Compound & Space group & System & Theory & Remark & Result \\
\hline
tetragonal HfVN2 & No. 123 & -3.6% uniaxial strain parallel to [100] & DFT (PBE) & not the ground state; doubtful & energy relative to the unstrained structure 16.52 meV/atom \\
monoclinic Zr6AlSb & No. 12 & (001) biaxial strain, ε_∥ = +2%, ε_⊥ = 0 & SevenNet-l3i5 (machine-learned potential) & - & energy relative to the unstrained structure 9.832 meV/atom; average in-plane stress (tensile positive) 3.541 GPa \\
monoclinic ordered In0.5Ga0.5Sb & No. 8 & (100) biaxial strain, ε = -2.4% & DFT (PBEsol) & - & energy relative to the unstrained structure 12.19 meV/atom; average in-plane stress (tensile positive) -2.631 GPa \\
trigonal In3Ga2AlN6 & No. 156 & applied [11-20]–[1-100] shear of +3% & DFT (PBEsol) & - & energy relative to the unstrained structure 2.693 meV/atom; shear component of the stress tensor 2.201 GPa \\
wurtzite CdTe & - & (0001) biaxial strain, ε = +1.6% & WC & - & energy relative to the unstrained structure 3.977 meV/atom; average in-plane stress (tensile positive) 1.091 GPa \\
tetragonal Fe3Pt2Ni3 & No. 99 & -4.5% uniaxial strain parallel to [110] & EAM (force field) & - & energy relative to the unstrained structure 11.91 meV/atom; axial stress under uniaxial loading (tensile positive) -8.418 GPa \\
tetragonal ZnIn2Se4 & No. 82 & (001) biaxial strain, ε = -1% & PET-OMAD-S (machine-learned potential) & - & energy relative to the unstrained structure 0.807 meV/atom; average in-plane stress (tensile positive) -0.498 GPa \\
rhombohedral ordered In0.5Al0.5P0.5As0.5 & No. 160 & (0001) biaxial strain, ε_∥ = +3%, ε_⊥ = 0 & GFN1-xTB (tight binding) & - & energy relative to the unstrained structure 17.87 meV/atom; average in-plane stress (tensile positive) 3.789 GPa \\
tetragonal ordered AlAs0.8Sb0.2 & No. 119 & (001) biaxial strain, ε = +1% & PBE+D3(BJ) & - & energy relative to the unstrained structure 1.512 meV/atom; average in-plane stress (tensile positive) 0.998 GPa \\
hexagonal Nb5N6 & No. 193 & +2.4% uniaxial strain parallel to [11-20] & PET-OMAD-S (machine-learned potential) & - & energy relative to the unstrained structure 6.808 meV/atom; axial stress under uniaxial loading (tensile positive) 8.370 GPa \\
YZnPO & R-3m & +1.6% biaxial strain in the (10-10) plane & PET-OMAD-S (machine-learned potential) & - & energy relative to the unstrained structure 4.877 meV/atom; average in-plane stress (tensile positive) 2.979 GPa \\
Ge7Si3 & R3m & +3% biaxial strain in the (0001) plane & Tersoff (force field) & - & energy relative to the unstrained structure 22.60 meV/atom; average in-plane stress (tensile positive) 5.251 GPa \\
tetragonal Sr2CuO2I2 & No. 139 & -2.4% strain along [110], no Poisson relaxation & PBE+D3(BJ) & - & energy relative to the unstrained structure 5.403 meV/atom; axial stress under uniaxial loading (tensile positive) -3.127 GPa \\
monoclinic ordered WS1.5Se0.5 & No. 8 & (100) biaxial strain, ε_∥ = +2%, ε_⊥ = 0 & DFT-LDA & doubtful: it includes the strain energy of another functional's geometry & energy relative to the unstrained structure 21.91 meV/atom \\
tetragonal LaLuAl2O6 & No. 121 & (001) biaxial strain, ε = -1.5% & PET-OMat-S (machine-learned potential) & - & energy relative to the unstrained structure 4.780 meV/atom; average in-plane stress (tensile positive) -4.967 GPa \\
Ti2TaWN4 & P3m1 & +3% biaxial strain in the (0001) plane & MACE-MPA-0 (machine-learned potential) & - & energy relative to the unstrained structure 35.59 meV/atom; average in-plane stress (tensile positive) 17.76 GPa \\
monoclinic NbWGe2Si2 & No. 8 & (001) biaxial strain, ε = +1% & SevenNet-l3i5 (machine-learned potential) & - & energy relative to the unstrained structure 2.604 meV/atom; average in-plane stress (tensile positive) 2.788 GPa \\
monoclinic La2Mn3Ir3Ge4 & No. 10 & (001) biaxial strain, ε = -0.75% & MACE-MPA-0 (machine-learned potential) & - & energy relative to the unstrained structure 1.223 meV/atom; average in-plane stress (tensile positive) -1.492 GPa \\
tetragonal SnF2 & No. 92 & +1.6% strain along [100], no Poisson relaxation & DFT (PBE) & - & energy relative to the unstrained structure 0.220 meV/atom; axial stress under uniaxial loading (tensile positive) 0.226 GPa \\
orthorhombic PtSi & Pnma & -3.6% biaxial strain in the (001) plane & PET-OMat-S (machine-learned potential) & - & energy relative to the unstrained structure 36.35 meV/atom; average in-plane stress (tensile positive) -10.38 GPa \\
orthorhombic ordered Ta0.5Nb0.5P & No. 44 & (001) biaxial strain, ε = +1% & PET-MAD-S 1.6 (machine-learned potential) & - & energy relative to the unstrained structure 3.087 meV/atom; average in-plane stress (tensile positive) 3.093 GPa \\
TbLaTe6 & - & two-dimensional crystal, biaxial strain ε_∥ = +0.8% & PET-OMat-S (machine-learned potential) & - & energy relative to the unstrained structure 1.637 meV/atom; average in-plane stress (tensile positive) 1.321 N/m \\
monoclinic BaPI & No. 9 & (100) biaxial strain, ε = +2.4% & DFT (PBEsol) & - & energy relative to the unstrained structure 1.971 meV/atom; average in-plane stress (tensile positive) 0.402 GPa \\
Co2Cu & P-3m1 & +1.5% biaxial strain in the (0001) plane & PET-OMat-S (machine-learned potential) & - & energy relative to the unstrained structure 5.704 meV/atom; average in-plane stress (tensile positive) 5.287 GPa \\
Ir2Co5Ni & C2/m & +0.8% uniaxial strain along [100] & MACE-MPA-0 (machine-learned potential) & - & energy relative to the unstrained structure 0.796 meV/atom; axial stress under uniaxial loading (tensile positive) 2.645 GPa \\
tetragonal ordered AlP0.2As0.8 & No. 82 & (001) biaxial strain, ε_∥ = -4.5%, ε_⊥ = 0 & PET-OMat-S+D3(BJ) (machine-learned potential) & - & energy relative to the unstrained structure 52.38 meV/atom; average in-plane stress (tensile positive) -9.204 GPa \\
monoclinic ZnCd2Hg3S3Te3 & No. 8 & (001) biaxial strain, ε = +0.5% & Stillinger-Weber (force field) & - & energy relative to the unstrained structure 0.472 meV/atom; average in-plane stress (tensile positive) 0.534 GPa \\
GaSb & - & (110) biaxial strain, ε = -0.75% & PET-OMat-S+D3(BJ) (machine-learned potential) & - & energy relative to the unstrained structure 1.120 meV/atom; average in-plane stress (tensile positive) -0.834 GPa \\
rhombohedral TiCrC2 & No. 166 & (0001) biaxial strain, ε = -1.6% & PET-MAD-S 1.6 (machine-learned potential) & - & energy relative to the unstrained structure 8.080 meV/atom; average in-plane stress (tensile positive) -8.947 GPa \\
In6PAs5 & P3m1 & +2.4% biaxial strain in the (0001) plane, other dimensions held & PET-OMAD-S (machine-learned potential) & - & energy relative to the unstrained structure 12.71 meV/atom; average in-plane stress (tensile positive) 2.849 GPa \\
anatase-type ZrO2 & - & +1.5% uniaxial strain parallel to [001] & PET-OMat-S+D3(BJ) (machine-learned potential) & - & energy relative to the unstrained structure 1.324 meV/atom; axial stress under uniaxial loading (tensile positive) 1.947 GPa \\
W2SSe3 & P3m1 & +0.75% uniaxial strain along [1-100] & GFN1-xTB (tight binding) & - & energy relative to the unstrained structure 0.576 meV/atom; axial stress under uniaxial loading (tensile positive) 1.335 GPa \\